DFT results

According to EAM (force field), trigonal Al4Cu5Ni in P3m1 has a lowest optical phonon at the zone centre (negative if imaginary) of 27.21 cm⁻¹. At the PBEsol level, HfZr2Pt4Ge2Si2 in Immm shows a lowest optical phonon at the zone centre (negative if imaginary) of 42.09 cm⁻¹. According to MACE-MPA-0 (machine-learned potential), C15 Al2Sc has a lowest optical phonon at the zone centre (negative if imaginary) of 156.1 cm⁻¹. At the PBEsol level, monoclinic Rh6Ru2Cr in C2/m shows a lowest optical phonon at the zone centre (negative if imaginary) of 123.8 cm⁻¹. According to PET-OMat-S (machine-learned potential), tetragonal Al6ScCa in P4/mmm has a lowest optical phonon at the zone centre (negative if imaginary) of 149.8 cm⁻¹. At the MACE-MPA-0 (machine-learned potential) level, CuZnO2 in Pmmn shows a lowest optical phonon at the zone centre (negative if imaginary) of -133.1 cm⁻¹. At the PBEsol level, Pt8Cu in I4/mmm shows a lowest optical phonon at the zone centre (negative if imaginary) of 97.40 cm⁻¹. At the PBEsol level, orthorhombic Al4GaN5 in Imm2 shows a lowest optical phonon at the zone centre (negative if imaginary) of 154.5 cm⁻¹, a mean electronic relative permittivity of 4.840 and a long-wavelength refractive index (mean over directions) of 2.200. According to PBEsol, AlB2-type tantalum diboride has a lowest optical phonon at the zone centre (negative if imaginary) of 411.4 cm⁻¹. At the PET-OMat-S (machine-learned potential) level, orthorhombic Ta2Co4Si3Ge in Amm2 shows a lowest optical phonon at the zone centre (negative if imaginary) of 65.37 cm⁻¹. At the PET-OMat-S (machine-learned potential) level, cubic Ag3ZrS4 in P-43m shows a lowest optical phonon at the zone centre (negative if imaginary) of 44.30 cm⁻¹. According to PBEsol, cubic RhCoFe4 in F-43m has a lowest optical phonon at the zone centre (negative if imaginary) of 95.35 cm⁻¹. At the r2SCAN level, rhombohedral AlBi2MnO6 in R3 shows a lowest optical phonon at the zone centre (negative if imaginary) of -742.1 cm⁻¹. At the PET-OMat-S (machine-learned potential) level, orthorhombic Zn3MgSeTe3 in Amm2 shows a lowest optical phonon at the zone centre (negative if imaginary) of 37.10 cm⁻¹. According to rVV10, monoclinic C38H22 in P2_1/c (under an applied pressure of 0.5 GPa) has a lowest optical phonon at the zone centre (negative if imaginary) of 34.05 cm⁻¹. According to PBEsol, PbMgS2 in Pmmn has a lowest optical phonon at the zone centre (negative if imaginary) of -99.92 cm⁻¹, a mean electronic relative permittivity of 9.801 and a long-wavelength refractive index (mean over directions) of 3.131. At the PET-OMAD-S (machine-learned potential) level, AgCuCoSn in Pmmm shows a lowest optical phonon at the zone centre (negative if imaginary) of 86.56 cm⁻¹. At the r2SCAN level, Co2NiCu in P4mm shows a lowest optical phonon at the zone centre (negative if imaginary) of 148.4 cm⁻¹. At the PBEsol level, FeCo2Ga3 in P4/mmm shows a lowest optical phonon at the zone centre (negative if imaginary) of 127.6 cm⁻¹. According to EAM (force field), tetragonal Pd4W in I4/m has a lowest optical phonon at the zone centre (negative if imaginary) of 109.2 cm⁻¹. According to r2SCAN, tetragonal Ni2Fe2Co3Mn in P-4m2 (remark: not the ground state; doubtful) has a lowest optical phonon at the zone centre (negative if imaginary) of 124.6 cm⁻¹. According to PBEsol, tetragonal InAgSiSe4 in I-4 has a lowest optical phonon at the zone centre (negative if imaginary) of 47.83 cm⁻¹. According to SevenNet-l3i5 (machine-learned potential), monoclinic AuCo3Hf4 in Pm has a lowest optical phonon at the zone centre (negative if imaginary) of 47.19 cm⁻¹. At the SevenNet-0 (machine-learned potential) level, rhombohedral CdLaPTe in R-3m shows a lowest optical phonon at the zone centre (negative if imaginary) of 24.99 cm⁻¹. According to MACE-MPA-0 (machine-learned potential), monoclinic AuCa2Ge2 in C2/m has a lowest optical phonon at the zone centre (negative if imaginary) of 44.49 cm⁻¹. At the MACE-MPA-0+D3(BJ) (machine-learned potential) level, C2H6Hg2O6S2 in C2/c (at 4.5 GPa) shows a lowest optical phonon at the zone centre (negative if imaginary) of 31.73 cm⁻¹. At the MACE-MPA-0 (machine-learned potential) level, monoclinic VTiNa4F10 in C2/m shows a lowest optical phonon at the zone centre (negative if imaginary) of 49.22 cm⁻¹. At the PBEsol level, triclinic Ni4Ge in P-1 shows a lowest optical phonon at the zone centre (negative if imaginary) of 115.6 cm⁻¹. According to PET-OMat-S (machine-learned potential), ZrTi3Pd4In2Sb2 in C2 has a lowest optical phonon at the zone centre (negative if imaginary) of 86.17 cm⁻¹. According to LDA, tetragonal InCo4Sc5 in P4/mmm (remark: doubtful) has a lowest optical phonon at the zone centre (negative if imaginary) of 52.74 cm⁻¹. At the PET-OMat-S (machine-learned potential) level, tetragonal Ni2Ru2Co in I4mm shows a lowest optical phonon at the zone centre (negative if imaginary) of 106.8 cm⁻¹. According to SevenNet-l3i5 (machine-learned potential), tetragonal Ir2YP2 in P4/nmm has a lowest optical phonon at the zone centre (negative if imaginary) of 63.68 cm⁻¹.